First-principles data

Q: What does r2SCAN+rVV10 shifted to the HSE06 gap give for CIF3 in Cmce, no. 64?
A: The refractive index at 589 nm (along a) is 1.57, the refractive index at 589 nm (along b) is 1.72 and the refractive index at 589 nm (along c) is 1.79.

Q: What does r2SCAN shifted to the HSE06 gap give for NbBO4 in I41/amd?
A: The refractive index at 589 nm (across c) is 2.27 and the refractive index at 589 nm (along c) is 2.34.